{"formula": "GaAl2P3", "sg": "Cc", "xc": "SevenNet-l3i5+D3(BJ) (machine-learned potential)", "average volume per atom [A^3/atom]": 20.2}
{"formula": "W₂Mo intermetallic", "sg": "P-3m1, No. 164", "case": "(10-10) surface plane, 11.6 Å thick layer", "xc": "PBEsol", "electronic density of states near the Fermi level (within about 0.2 eV) [states/eV per atom]": 0.664}
{"formula": "MoTeSe", "case": "2D sheet", "xc": "PBE", "remark": "doubtful", "valence band maximum below the vacuum level [eV]": 5.12}
{"formula": "FeBC", "sg": "P6₃mc, No. 186", "case": "(10-10) surface plane, 4.7 Å thick layer", "xc": "LDA", "WF [eV]": 5.10}